First-principles data

## Ca2N, (11-20) slab, slab thickness of about 9 Å
DFT-PBE results
work function: 2.34 eV